crystal & symmetry & method & result \\
\hline
In₃HgNa₄ & P-4m2, No. 115 & the Boltzmann equation for a metal (on r²SCAN's electron-phonon coupling, with PBEsol's spin-orbit correction) & electronic mean free path ℓ at room temperature from r²SCAN, with any spin–orbit coupling correction included 10.1 nm; ρph(300 K) 28.65 micro-ohm cm; r2SCAN resistivity of a square wire of width 8 nm at room temperature, including any spin-orbit correction 53.2 micro-ohm cm; r2SCAN Drude scattering time τ of electrons at room temperature, including any SOC correction 12.1 fs; resistivity anisotropy ρ_max/ρ_min (r2SCAN, with any spin-orbit correction) 1.31; minimum over directions of the phonon-limited resistivity ρ at room temperature (r2SCAN, with SOC correction if any) 26.36 micro-ohm cm \\
Au₄Mg₂Sr & I4/mmm, No. 139 & the Boltzmann equation for a metal (on r²SCAN's electron-phonon coupling, with PBEsol's spin-orbit correction) & electronic mean free path ℓ at room temperature from r²SCAN, with any spin–orbit coupling correction included 16.9 nm; ρph(300 K) from r2SCAN with any SOC correction 13.03 micro-ohm cm; r2SCAN resistivity of a square wire of width 8 nm at room temperature, including any spin-orbit correction 33.3 micro-ohm cm; r2SCAN Drude scattering time τ of electrons at room temperature, including any SOC correction 16.9 fs; ratio of the largest to the smallest principal resistivity 1.50; electrical resistivity due to phonon scattering at room temperature along the least resistive direction 11.58 micro-ohm cm \\
ordered Hf₀.₂Zr₀.₈N & I4/m, No. 87 & the Boltzmann equation for a metal (on r²SCAN's electron-phonon coupling, with PBEsol's spin-orbit correction) & electronic mean free path ℓ at room temperature from r²SCAN, with any spin–orbit coupling correction included 4.6 nm; ρph(300 K) 17.38 micro-ohm cm; r2SCAN resistivity of a square wire of width 8 nm at room temperature, including any spin-orbit correction 21.7 micro-ohm cm; r2SCAN Drude scattering time τ of electrons at room temperature, including any SOC correction 4.5 fs; resistivity anisotropy ρ_max/ρ_min (r2SCAN, with any spin-orbit correction) 1.19; minimum over directions of the phonon-limited resistivity ρ at room temperature (r2SCAN, with SOC correction if any) 15.52 micro-ohm cm \\
ScZr4N5 & I4/m & phonons alone in r²SCAN, at 300 K & electronic mean free path ℓ at room temperature from r²SCAN, with any spin–orbit coupling correction included 6.1 nm; ρph(300 K) 15.19 micro-ohm cm \\
Y₃GeS₂ & P-3m1, No. 164 & phonons alone in r²SCAN, at 300 K & electronic mean free path ℓ at room temperature from r²SCAN, with any spin–orbit coupling correction included 6.3 nm; ρph(300 K) from r2SCAN with any SOC correction 36.94 micro-ohm cm \\
rock salt ZrN & - & phonons alone in r²SCAN, at 300 K & electronic mean free path ℓ at room temperature from r²SCAN, with any spin–orbit coupling correction included 4.8 nm; ρph(300 K) from r2SCAN with any SOC correction 14.45 micro-ohm cm \\
Sc₆GeS₅ & C2/m, No. 12 & phonons alone in r²SCAN, at 300 K & electronic mean free path ℓ at room temperature from r²SCAN, with any spin–orbit coupling correction included 5.3 nm; ρph(300 K) from r2SCAN with any SOC correction 24.76 micro-ohm cm \\
HfTe₃ & P2₁/m, No. 11 & the Boltzmann equation for a metal (on r²SCAN's electron-phonon coupling, with PBEsol's spin-orbit correction) & electronic mean free path ℓ at room temperature from r²SCAN, with any spin–orbit coupling correction included 3.7 nm; ρph(300 K) from r2SCAN with any SOC correction 100.21 micro-ohm cm; r2SCAN resistivity of a square wire of width 8 nm at room temperature, including any spin-orbit correction 51.0 micro-ohm cm; r2SCAN Drude scattering time τ of electrons at room temperature, including any SOC correction 5.4 fs; ratio of the largest to the smallest principal resistivity 43.96; electrical resistivity due to phonon scattering at room temperature along the least resistive direction 46.43 micro-ohm cm \\
Ti₄ScN₅ & Immm, No. 71 & phonons alone in r²SCAN, at 300 K & electronic mean free path ℓ at room temperature from r²SCAN, with any spin–orbit coupling correction included 3.9 nm; ρph(300 K) 24.12 micro-ohm cm \\
Pd₂NiTe₂ & Ibam, No. 72 & the Boltzmann equation for a metal (on r²SCAN's electron-phonon coupling, with PBEsol's spin-orbit correction) & electronic mean free path ℓ at room temperature from r²SCAN, with any spin–orbit coupling correction included 4.8 nm; ρph(300 K) 42.91 micro-ohm cm; r2SCAN resistivity of a square wire of width 8 nm at room temperature, including any spin-orbit correction 53.5 micro-ohm cm; r2SCAN Drude scattering time τ of electrons at room temperature, including any SOC correction 9.9 fs; resistivity anisotropy ρ_max/ρ_min (r2SCAN, with any spin-orbit correction) 1.22; minimum over directions of the phonon-limited resistivity ρ at room temperature (r2SCAN, with SOC correction if any) 38.52 micro-ohm cm \\
TaNb4C5 & Immm & the Boltzmann equation for a metal (on r²SCAN's electron-phonon coupling, with PBEsol's spin-orbit correction) & electronic mean free path ℓ at room temperature from r²SCAN, with any spin–orbit coupling correction included 3.2 nm; ρph(300 K) from r2SCAN with any SOC correction 24.38 micro-ohm cm; r2SCAN resistivity of a square wire of width 8 nm at room temperature, including any spin-orbit correction 28.0 micro-ohm cm; r2SCAN Drude scattering time τ of electrons at room temperature, including any SOC correction 3.7 fs; ratio of the largest to the smallest principal resistivity 1.07; electrical resistivity due to phonon scattering at room temperature along the least resistive direction 23.45 micro-ohm cm \\
Sn₂Cu₄Sr & I4/mcm, No. 140 & the Boltzmann equation for a metal (on r²SCAN's electron-phonon coupling, with PBEsol's spin-orbit correction) & electronic mean free path ℓ at room temperature from r²SCAN, with any spin–orbit coupling correction included 12.1 nm; ρph(300 K) from r2SCAN with any SOC correction 15.68 micro-ohm cm; r2SCAN resistivity of a square wire of width 8 nm at room temperature, including any spin-orbit correction 22.1 micro-ohm cm; r2SCAN Drude scattering time τ of electrons at room temperature, including any SOC correction 13.8 fs; ratio of the largest to the smallest principal resistivity 1.29; electrical resistivity due to phonon scattering at room temperature along the least resistive direction 13.32 micro-ohm cm \\